DFT results

AlGa5Ba5 (space group P-6m2, no. 187) was studied in PET-OMAD-S (machine-learned potential) (remark: without LO-TO splitting), where its highest optical phonon frequency at Γ equals 194 cm-1.
Co3Nb4 (space group P6/mmm, no. 191) was studied in DFT-PBEsol (remark: without LO-TO splitting), where its highest optical phonon frequency at Γ equals 369 cm-1.
C4H4N8 (space group P21/c) (at 2 GPa) was studied in rVV10 (remark: without LO-TO splitting), where its highest optical phonon frequency at Γ equals 3230 cm-1.
Within r2SCAN+D3(BJ), C5H4N2O2 (space group P21/m) (at 1 GPa) (remark: without LO-TO splitting) is found to have a highest optical phonon frequency at Γ of 3272 cm-1.
Within DFT-PBEsol, HgTa3 (space group Pm-3n, no. 223) (remark: without LO-TO splitting) is found to have a highest optical phonon frequency at Γ of 206 cm-1.
Within PET-OMat-S (machine-learned potential), CrNaTe2 (space group R-3m, no. 166) (remark: without LO-TO splitting) is found to have a highest optical phonon frequency at Γ of 257 cm-1.
Within DFT-r2SCAN, AgGdOTe (space group P4/nmm, no. 129) (remark: without LO-TO splitting) is found to have a highest optical phonon frequency at Γ of 446 cm-1.
Within DFT-HSE06, AlZnZr2 (space group Pmmm, no. 47) (remark: without LO-TO splitting) is found to have a highest optical phonon frequency at Γ of 279 cm-1.
Within PET-MAD-S 1.6 (machine-learned potential), BiTi2Nb2Sb (space group I4mm, no. 107) (remark: without LO-TO splitting) is found to have a highest optical phonon frequency at Γ of 282 cm-1.
Sc2MgSiSe6 (space group R-3, no. 148) was studied in SevenNet-l3i5 (machine-learned potential) (remark: without LO-TO splitting), where its highest optical phonon frequency at Γ equals 309 cm-1.
C3H20N4S10 (space group Fmm2, no. 42) was studied in SevenNet-l3i5+D3(BJ) (machine-learned potential) (remark: without LO-TO splitting), where its highest optical phonon frequency at Γ equals 3033 cm-1.
Nb3Te2 (space group I4/mmm, no. 139) was studied in rev-vdW-DF2 (remark: without LO-TO splitting), where its highest optical phonon frequency at Γ equals 258 cm-1.
Within PET-OMat-S (machine-learned potential), TiCr5Tl2 (space group P-4m2) (remark: without LO-TO splitting) is found to have a highest optical phonon frequency at Γ of 246 cm-1.
PbSi6C3Ge4 (space group R3m, no. 160) was studied in PET-MAD-S 1.6 (machine-learned potential) (remark: without LO-TO splitting), where its highest optical phonon frequency at Γ equals 816 cm-1.
Within DFT-PBEsol, MgGaInO4 (space group R3m, no. 160) (remark: without LO-TO splitting) is found to have a highest optical phonon frequency at Γ of 646 cm-1.
NiCo4RhPt2 (space group P4/mmm, no. 123) was studied in rVV10 (remark: without LO-TO splitting), where its highest optical phonon frequency at Γ equals 245 cm-1.
AgPt2Sc3 (space group P4/mmm, no. 123) was studied in MACE-MPA-0 (machine-learned potential) (remark: without LO-TO splitting), where its highest optical phonon frequency at Γ equals 228 cm-1.
Ca3SnNb2O9 (space group P-3m1) was studied in DFT-PBEsol (remark: without LO-TO splitting), where its highest optical phonon frequency at Γ equals 817 cm-1.
Within DFT-r2SCAN, C15 Ni2Y (remark: without LO-TO splitting) is found to have a highest optical phonon frequency at Γ of 251 cm-1.
C10H2Cl2O2S2 (space group P21/c) (at 4 GPa) was studied in rVV10 (remark: without LO-TO splitting), where its highest optical phonon frequency at Γ equals 3211 cm-1.
Within DFT-PBEsol, Tl3RuY3Ge2 (space group P-62m, no. 189) (remark: without LO-TO splitting) is found to have a highest optical phonon frequency at Γ of 196 cm-1.
CaSO (space group Imm2, no. 44) was studied in DFT-PBEsol (remark: without LO-TO splitting), where its highest optical phonon frequency at Γ equals 724 cm-1.
Rh3ScZr2 (space group Immm, no. 71) was studied in PET-OMat-S (machine-learned potential) (remark: without LO-TO splitting), where its highest optical phonon frequency at Γ equals 264 cm-1.
Co3MnHf2 (space group R-3m, no. 166) was studied in DFT (LDA) (remark: without LO-TO splitting), where its highest optical phonon frequency at Γ equals 332 cm-1.
Mg5CrNi2O8 (space group P4/mmm) was studied in DFT-PBEsol (remark: without LO-TO splitting), where its highest optical phonon frequency at Γ equals 551 cm-1.
Within MACE-MPA-0 (machine-learned potential), Ti5IrGa2 (space group I4/mmm) (remark: without LO-TO splitting) is found to have a highest optical phonon frequency at Γ of 236 cm-1.
Al4Pd3AgNa2 (space group P-4m2, no. 115) was studied in PET-OMAD-S (machine-learned potential) (remark: doubtful: it relaxed to a cell whose proportions differ from the given one's by over 8%; without LO-TO splitting), where its highest optical phonon frequency at Γ equals 323 cm-1.
ScPrOS2 (space group P4/nmm, no. 129) was studied in MACE-MPA-0 (machine-learned potential) (remark: without LO-TO splitting), where its highest optical phonon frequency at Γ equals 548 cm-1.
Within vdW-DF3-opt1, ZnMgSeTe (space group R3m, no. 160) (remark: without LO-TO splitting) is found to have a highest optical phonon frequency at Γ of 308 cm-1.
Within DFT-r2SCAN, Al2NiRu (space group P4/mmm, no. 123) (remark: without LO-TO splitting) is found to have a highest optical phonon frequency at Γ of 392 cm-1.
AlLu3O (space group Pm-3m, no. 221) was studied in DFT-r2SCAN (remark: without LO-TO splitting), where its highest optical phonon frequency at Γ equals 431 cm-1.
PbSiGe2 (space group Pmm2) was studied in MACE-MPA-0 (machine-learned potential) (remark: without LO-TO splitting), where its highest optical phonon frequency at Γ equals 300 cm-1.